First-principles data

ωB97M-V with measured sublimation enthalpies predicts that the reaction Ru(cod)(CO)3(g) + 2 CH3CH(CH3)OH(g) → Ru(s) + 2 CH3C(CH2)OH(g) + 4 C2H4(g) + 3 CO(g) (cod: 1,5-cyclooctadiene) (remark: this method missed its lab check) has an enthalpy of reaction at 298 K of 4.36 eV.
ωB97X-D3(BJ) predicts that gaseous SiHCl2Br⁻ (doublet, anion of: bromodichlorosilane) has a charge on the Si atom from Hirshfeld population analysis (HPA) of 0.10 e, a charge on the H atom from Hirshfeld population analysis (HPA) of -0.10 e, a minimum Hirshfeld charge on a single Cl atom of -0.34 e, a most positive Hirshfeld charge on a single Cl atom of -0.25 e, a charge on the Br atom from Hirshfeld population analysis (HPA) of -0.41 e and a Hirshfeld atomic spin population of silicon of 0.54.
GGA-PBEsol gives HfO2 with the monoclinic P21/c structure, Tb acceptors on 12.5% of the cation sublattice, O-site vacancies (3.12%) providing charge compensation (fully relaxed, single Hf28Tb4O62 SQS) (remark: not checked against measurements) a mean optical dielectric constant of 4.83.
ωB97X-D3(BJ) gives gaseous Te(NHMe)2 (name: bis(methylamido)tellurium) a central atom–ligand distance d(Te–N) of 1.992 Å and a nitrogen–tellurium–nitrogen angle of 106 degrees.
PBEsol ΔSCF on r2SCAN geometries gives the Mg_Hf-V_O associate in monoclinic HfO2 (P21/c, monoclinic) (charge -2, on the O site with 4 Hf at 2.14 to 2.25 Å, atom: Hf with 6 O at 2.07 to 2.22 Å, 2.1 Å from the defect) (remark: such values missed their lab check, which had only other elements; the frozen core may make Hf's shifts 10 to 20% too large) a Hf 4f core-level binding energy shift from the defect-free crystal of -1.06 eV.
HSE06 on r2SCAN+rVV10 geometries predicts that Lu/Ta co-doped tetragonal Hf0.5Zr0.5O2 (P42/nmc) with 6.25% Lu and 6.25% Ta on the cation sites (fully relaxed, single Hf14Zr14Lu2Ta2O64 SQS) (remark: not checked against measurements) has a highest occupied state relative to that of the ferroelectric Pca2_1 phase (anion alignment) of -0.12 eV and a CBM position referenced to the CBM of the polar Pca21 phase, using anion alignment of 0.03 eV.
r2SCAN+rVV10 predicts that the reaction O-TiCl3* + H2O → O-TiCl2(OH)* + HCl (co-reactant's ligand exchange; following O-H* + TiCl4 → O-TiCl3* + HCl; the grafted Ti is bonded to one O and one OH of the surface) on amorphous InGaZnO4 with 6.9 OH per nm² (1.16 nm² cell) (remark: not checked against measurements; one patch of a glass that a learned potential made) has an energy of adsorption before reaction, with negative values for bound states of -0.89 eV, a reaction energy from separated reactants to separated products of 0.00 eV, a product-complex energy relative to the separated reactants (products adsorbed, not yet desorbed) of -0.40 eV and an E_des (product) of 0.40 eV.
rev-vdW-DF2//r2SCAN+rVV10 gives bis(ethylcyclopentadienyl)ruthenium adsorbed on a full inhibitor layer of dichlorodimethylsilane (bound by SiMe2Cl2 + H* → SiC2H6Cl* + HCl; 2.8 per nm²), less one molecule per cell, on amorphous SiO2 surface bearing 4.1 OH groups per nm² (A = 1.45 nm² per cell) (remark: not checked against measurements; one patch of a glass that a learned potential made; the slab has a lower form) an adsorption energy for molecular (undissociated) adsorption, negative if favourable of -0.75 eV.